First-principles data

Within r2SCAN ΔSCF on r2SCAN+rVV10 geometries, a C atom (in C6H18MoN3; bonded to 3 H and N; one of 6 alike) of reacted Mo(NMe2)4 (split into C6H18MoN3 (on O) and C2H6N (on Si)) on SiO₂ (amorphous, dried, strained and exposed Si, free OH: 1.4/nm²) (surface coverage 0.69 nm⁻²) (remark: its lab check passed, but had no case like this; one small patch, and a learned potential made the glass; the surface is metastable, as it has a lower form; other products may be lower) is found to have a core-level C 1s binding energy (from the vacuum level of the adsorbate-free surface, calibrated to one measured line) of 290.51 eV. A C atom (bonded to 2 H and 2 C; 2.0 Å above the adsorbate-free surface's top heavy atom) of intact adsorbed HexSH on hydroxyl-covered monoclinic HfO₂(1̄11) with OH densities of 2.3 nm⁻² (terminal) and 2.3 nm⁻² (bridging) (surface coverage 0.76 nm⁻²) was studied in r2SCAN ΔSCF on r2SCAN+rVV10 geometries (remark: its lab check passed, but had no case like this), where its core-level C 1s binding energy (from the vacuum level of the adsorbate-free surface, calibrated to one measured line) equals 290.23 eV. A C atom (in C14H17Ru; bonded to H, 2 C and Ru, and to Ru of the surface; one of 2 alike) of the adsorbed product of the step Ru(EtCp)2 → C14H17Ru* + H* (Ru(EtCp)2 dissociates at a C-H bond of an ethyl's CH3) on bare Ru(0001) (coverage 0.99 per nm²) was studied in RPBE ΔSCF on r2SCAN+rVV10 geometries (remark: its lab check passed, but had no case like this; the product may have lower forms), where its core-level C 1s binding energy (from the Fermi level, calibrated to one measured line) equals 285.08 eV. Within PBEsol ΔSCF on r2SCAN+rVV10 geometries, a C atom (bonded to 3 C) of intact adsorbed benzaldehyde on amorphous Al₂O₃ with a surface OH density of 7.2 nm⁻² (surface coverage 0.90 nm⁻²) (remark: its lab check passed, but had no case like this; one small patch, and a learned potential made the glass; the surface is metastable, as it has a lower form; less sure, as electrons probably drifted into a level that the hole pulls down) is found to have a core-level C 1s binding energy (from the vacuum level of the adsorbate-free surface, calibrated to one measured line) of 290.91 eV. A C atom (bonded to 3 H and O) of intact adsorbed SiMe3(OMe) on Si(100)-p(2×2) (clean, buckled dimers) (surface coverage 0.85 nm⁻²) was studied in HSE06 ΔSCF on r2SCAN+rVV10 geometries (remark: its lab check passed, but had no case like this; at best metastable, as a reacted form is lower; less sure, as electrons probably drifted into a level that the hole pulls down), where its core-level C 1s binding energy (from the vacuum level of the adsorbate-free surface, calibrated to one measured line) equals 292.06 eV. Within r2SCAN ΔSCF on r2SCAN+rVV10 geometries, a C atom (bonded to 3 H and C) of intact adsorbed (1,3-cyclohexadiene)(methylcyclopentadienyl)iridium on bare Ir(111) (coverage 0.98 per nm²) (remark: its lab check passed, but had no case like this; partly dissociated, with a bond stretched by over 18%) is found to have a core-level C 1s binding energy (from the Fermi level, calibrated to one measured line) of 284.64 eV. A C atom (in C5H5Co; bonded to H, 2 C and Co; one of 5 alike) of the adsorbed product of the step Co(C5H5)(CO)* → Co(C5H5)* + CO* (earlier: CoCp(CO)2 dissociates at its bond to CO) on bare Mo(110) surface (surface coverage 0.89 nm⁻²) was studied in RPBE ΔSCF on r2SCAN+rVV10 geometries (remark: its lab check passed, but had no case like this; the product may have lower forms), where its core-level C 1s binding energy (from the Fermi level, calibrated to one measured line) equals 284.25 eV.